First-principles data

With DFT-HSE06, we obtain for Cr2O3 in R32 a calculated band gap of 3.79 eV. In experiments on Cr2O3 (eskolaite, R-3c), the band gap is 3.5 eV. Calculations on Ba1 F7 La1 Mn1 in P21/c, #14 with r2SCAN+U yield a volume of 14.6 Å³ per atom. Calculations on Al1 As4 Ga1 Mg1 Sn1 in I-4, #82 with AMSET (on r2SCAN's bands) yield a mobility of electrons in the cell of 1724.1 cm²/(V s) and a mobility of holes in the cell of 165.6 cm²/(V s). With derived from AFQMC on cohesion (with the RPA's size correction), we obtain for Mo2 O7 Zn1 in R-3, #148 a correlation contribution to the cohesive energy of 2.94 eV per atom. Calculations on SiNF in Pca21 (no spin) with r2SCAN+rVV10 yield a density of 2.99 g/cm³ and a cohesive energy of 5.73 eV/atom. Calculations on Co4 Si3 in P21, #4 with DFT-r2SCAN (remark: the magnetic order is undecided) yield a largest atomic moment of 1.97 μB, a magnetisation of 0.30 T, a size of the spin polarisation at Fermi level of 17 % and a lead of parallel spins over the best other order of 0.0 meV per magnetic atom. With r2SCAN+U+rVV10, we obtain for Cl9 Mn2 N1 Sr4 in P-421m, #113 a bulk modulus of 43 GPa. With r2SCAN+U, we obtain for Cu2 O3 Sr1 in Cmmm, #65 a magnetic moment of 0.00 μB per atom. With r2SCAN+U, we obtain for SrMn3O4 in I-42m (remark: the magnetic order is undecided) a magnetic moment of 0.00 μB per atom. With r2SCAN+rVV10, we obtain for O7 Ru1 Te1 Ti1 in P21/c, #14 a calculated band gap of 0.45 eV. With r2SCAN+rVV10, we obtain for As3 Sc1 Se6 in P-1, #2 a density of 4.85 g/cm³, an energy above competing phases of 83 meV/atom and a cohesive energy of 3.47 eV/atom. Calculations on Al6 Mo1 O12 in R-3, #148 with DFT-HSE06 yield a calculated least direct gap of 3.70 eV, a density of 4.46 g/cm³ and an energy above competing phases of 79 meV/atom. Calculations on Ge10 Mg11 Mn7 Ni2 O40 in R-3m, #166 with r2SCAN+U yield a formation energy of -2.31 eV per atom. With DFT-r2SCAN, we obtain for Ca1 Co2 N2 Y1 in P-4m2, #115 a volume of 14.7 Å³ per atom. Calculations on C2 K4 N2 S1 in Pbam, #55 with DFT-r2SCAN yield a calculated band gap of 2.89 eV. Calculations on Ti2CuSn in I4/mmm with DFT-r2SCAN yield a formation energy of -0.29 eV per atom.